Simulation summary

formula & symmetry & system & theory & remark & result \\
\hline
NiAl$_{2}$ & P-3m1, no. 164 & - & DFT-LDA & - & average DOS within approximately ±0.2 eV of the Fermi level 0.370 states/eV per atom; mean Fermi speed 6.449 10⁵ m/s \\
CoPd (110) surface & Pmmm, no. 47 & 6.4 Å film & optB88-vdW & - & average DOS within approximately ±0.2 eV of the Fermi level 1.118 states/eV per atom; degree of spin polarisation around E$_{F}$ -64.95 %; largest on-site spin moment 1.890 μB \\
MnP-type CrP & Pnma & - & DFT (PBE) & - & average DOS within approximately ±0.2 eV of the Fermi level 0.824 states/eV per atom \\
Hf$_{2}$ZrCN$_{2}$ & I4mm, no. 107 & - & DFT (PBEsol) & - & average DOS within approximately ±0.2 eV of the Fermi level 0.240 states/eV per atom \\
niobium (Nb) & Im-3m, no. 229 & (110) surface plane, 7.0 Å film & DFT (PBE) & - & average DOS within approximately ±0.2 eV of the Fermi level 1.339 states/eV per atom \\
CrSn2 & - & (0001) film, about 7 Å thick, with W for the outermost Cr & DFT (PBE) & doubtful & average DOS within approximately ±0.2 eV of the Fermi level 0.776 states/eV per atom \\
full-Heusler FeCo$_{2}$In (110) surface & - & 4.2 Å film & PW91 & - & average DOS within approximately ±0.2 eV of the Fermi level 1.222 states/eV per atom; degree of spin polarisation around E$_{F}$ -57.16 %; largest on-site spin moment 2.736 μB \\
cobalt monoboride (CoB) & Pnma, no. 62 & - & DFT-LDA & doubtful & average DOS within approximately ±0.2 eV of the Fermi level 0.160 states/eV per atom \\
Hf$_{4}$C$_{3}$N (11-20) surface & R-3m, no. 166 & 4.9 Å film & DFT (PBEsol) & - & average DOS within approximately ±0.2 eV of the Fermi level 0.480 states/eV per atom \\
VSSe & P3m1, no. 156 & sheet, 4 layers & PBE+D3(BJ) & - & average DOS within approximately ±0.2 eV of the Fermi level 0.796 states/eV per atom \\
TiHfCN & R3m & (11-20) surface, 9.4 Å film & DFT (PBE) & - & average DOS within approximately ±0.2 eV of the Fermi level 0.395 states/eV per atom \\
TiSi & Cmmm & - & r2SCAN meta-GGA & - & average DOS within approximately ±0.2 eV of the Fermi level 0.511 states/eV per atom \\
B2 GaCo & Pm-3m & (110) surface, 12.2 Å film & LDA (VWN) & - & average DOS within approximately ±0.2 eV of the Fermi level 0.598 states/eV per atom \\
NiAuSn8 & C222 & (010) surface, 11.4 Å film & r2SCAN meta-GGA & doubtful & average DOS within approximately ±0.2 eV of the Fermi level 0.427 states/eV per atom \\
VPt$_{3}$Se$_{8}$ & P-3m1, no. 164 & sheet, 2 layers & PBE+D3(BJ) & - & average DOS within approximately ±0.2 eV of the Fermi level 0.344 states/eV per atom; degree of spin polarisation around E$_{F}$ 70.88 %; largest on-site spin moment 1.440 μB \\
MgCuAl$_{2}$ & - & (001) film, about 11 Å thick, with Ga for the outermost Al & DFT-LDA & doubtful & average DOS within approximately ±0.2 eV of the Fermi level 0.491 states/eV per atom \\
MnCoPd2 & Pmmm & - & revPBE & - & average DOS within approximately ±0.2 eV of the Fermi level 0.832 states/eV per atom; mean Fermi speed 3.046 10⁵ m/s; degree of spin polarisation around E$_{F}$ -64.79 %; largest on-site spin moment 3.767 μB \\
NbHfO4 & I4_1/a & (0 0 1)-oriented surface, 5.2 Å thick film & r2SCAN meta-GGA & - & average DOS within approximately ±0.2 eV of the Fermi level 0.749 states/eV per atom \\
MnCo$_{2}$Au (110) surface & Pmm2, no. 25 & 6.4 Å film & DFT (PBE) & - & average DOS within approximately ±0.2 eV of the Fermi level 1.048 states/eV per atom; degree of spin polarisation around E$_{F}$ -63.47 %; largest on-site spin moment 3.829 μB \\
TaNiAl2 & I-4m2 & (100) surface, 7.5 Å film & revPBE & - & average DOS within approximately ±0.2 eV of the Fermi level 0.763 states/eV per atom \\
BeTiCTe (11-20) surface & R3m, no. 160 & 10.0 Å film & DFT (PBEsol) & doubtful: the cells may differ in a second way, such as a distortion that only some of them made, so their differences needn't come from the stated change & average DOS within approximately ±0.2 eV of the Fermi level 0.282 states/eV per atom \\
MoReSe$_{4}$ & C2/m, no. 12 & sheet, 2 layers & DFT (PBE) & - & average DOS within approximately ±0.2 eV of the Fermi level 0.448 states/eV per atom \\
Pt3Ni4 & C2/m & - & DFT (PBE) & - & average DOS within approximately ±0.2 eV of the Fermi level 1.571 states/eV per atom; degree of spin polarisation around E$_{F}$ -64.11 %; largest on-site spin moment 0.761 μB \\
VNbN$_{2}$ & P-6m2, no. 187 & - & DFT-LDA & - & average DOS within approximately ±0.2 eV of the Fermi level 0.174 states/eV per atom; mean Fermi speed 2.487 10⁵ m/s \\
CdAl4 & R-3m & (10-11) surface, 10.0 Å film & DFT (PBE) & - & average DOS within approximately ±0.2 eV of the Fermi level 0.440 states/eV per atom \\
monoclinic tungsten diphosphide (100) surface & - & 11.2 Å film & rev-vdW-DF2 & - & average DOS within approximately ±0.2 eV of the Fermi level 0.476 states/eV per atom \\
MnP-type NiSi & Pnma & (100) surface, 7.7 Å film & DFT (PBE) & doubtful & average DOS within approximately ±0.2 eV of the Fermi level 0.559 states/eV per atom \\
HfZrTiSe6 & Cm & sheet, 2 layers & PBE+D3(BJ) & doubtful & average DOS within approximately ±0.2 eV of the Fermi level 0.135 states/eV per atom \\
face-centered cubic zirconium (001) surface & - & 11.2 Å film & DFT-LDA & - & average DOS within approximately ±0.2 eV of the Fermi level 1.845 states/eV per atom \\
tungsten (W) & Im-3m, no. 229 & (111) surface plane, 22.8 Å film & r2SCAN+rVV10 & - & average DOS within approximately ±0.2 eV of the Fermi level 0.402 states/eV per atom \\
Hf2Pd & - & (100) film, about 8 Å thick, with Ag for the outermost Pd & DFT (PBE) & - & average DOS within approximately ±0.2 eV of the Fermi level 0.980 states/eV per atom \\
iron(II) sulfide (FeS) & P4/nmm, no. 129 & - & DFT-LDA & - & average DOS within approximately ±0.2 eV of the Fermi level 0.547 states/eV per atom; mean Fermi speed 3.001 10⁵ m/s \\